Simulation summary

With hybrid DFT (HSE06), we obtain for the (11-20) surface of KBiSSe in R3m (6.2 Å film) an E_surf of 0.45 J/m². Calculations on Zn2SiF8 (001) in C2/m, #12 (8.5 Å slab) with HISS yield an electron affinity (EA) of 2.67 eV. Calculations on neutral V_Mo in MoNi3 in P63/mmc, #194 (24-site supercell) with DFT (r2SCAN) yield a mean outward NN displacement Δr around the defect of -0.006 angstrom and a maximum host-atom displacement of 0.045 angstrom. With r2SCAN+D4, we obtain for neutral V_Te (site 4 of 4) in a sheet of Ga6Te4SeS (vs. pure elements, 60 atoms/cell) (remark: doubtful: it includes the strain energy of another functional's geometry) a formation energy E_f of 2.39 eV. Calculations on Sn3Si4C3 in Cm, #8 with LAK (remark: doubtful: it includes the strain energy of another functional's geometry) yield a heat of formation of 0.47 eV/atom. Calculations on FeCo3B4 in Cmc21, #36 with DFT-PBEsol yield an atomic volume of 7.6 A^3/atom. Calculations on neutral V_O (site 3 of 3) in K2BaCuN6O12 in Fmmm, #69 (44-site supercell) with r2SCAN+rVV10 yield a total magnetization of the cell of 0.000 μ_B and a largest local spin magnetic moment μ_spin of 0.551 μ_B. With DFT (r2SCAN), we obtain for Ba3Al2GeSi (100) in Imm2, #44 (10.7 Å slab) a mean NN distance of 2.931 angstrom, a film thickness measured between the outermost atomic centers of 9.373 angstrom and a shortest interatomic distance of 2.403 angstrom. With DFT (LDA), we obtain for In4Al4As5Sb3 in Cm, #8 a calculated energy gap between occupied and unoccupied states of 0.073 eV. Calculations on CeCoGeH (100) in P4/nmm, #129 (9.9 Å slab) with DFT (r2SCAN) yield an E_surf of 1.46 J/m². Calculations on a neutral Mg vacancy (site 5 of 5) in Mg15Mn in P-6m2 (48-atom cell) with DFT-PBEsol yield a mean density of states in a window of roughly ±0.4 eV centred on EF of 0.460 states/eV per atom, a spin polarization ratio near the Fermi energy of -19.72 % and a largest local spin magnetic moment μ_spin of 3.910 μ_B. Calculations on S_O in MgGeO3 ilmenite (substituted fraction x = 1/24) with hybrid DFT (HSE06) yield a lattice parameter a of 5.001 angstrom, a cell length c of 13.97 angstrom, an average of the 4 shortest interatomic distances from the doping site of 2.253 angstrom and a change in cell volume per atom of 3.918 %. Calculations on Ag_Mg in Mg2Sn2P3As in C2, #5 (substituted fraction x = 1/12) with DFT-PBEsol yield an energy of substitution of 1.94 eV. With MACE-MPA-0 (machine-learned potential), we obtain for neutral V_Cu (6-fold site) in Y2Ni2Cu3 in C2/m, #12 (vs. pure elements, 28 atoms/cell) a formation energy E_f of 1.23 eV. With PET-OMat-S (machine-learned potential), we obtain for KTlCu2Cl4 in I222 an arithmetic mean of the Voigt and Reuss shear moduli of 3.60 GPa, a Hill-averaged Young's modulus of 9.72 GPa, a VRH Poisson's ratio of 0.350, a polycrystalline longitudinal sound velocity of 2.050 km/s, an isotropic aggregate VS of 0.986 km/s and a Debye temperature derived from elastic moduli of 107.8 K. With BEEF-vdW, we obtain for Ba3Ca4 in I4/mmm, #139 (remark: doubtful: it includes the strain energy of another functional's geometry) a heat of formation of 0.03 eV/atom.